## MgAu₂F₈ (No. 12), 2D form, number of layers: 2
HISS+SOC results
calculated lowest direct bandgap: 5.122 eV

## ordered Mg₀.₅Cd₀.₂₅Zn₀.₂₅Se (No. 8), (010) face, 10.4 Å thin film
LDA results
calculated lowest direct bandgap: 2.108 eV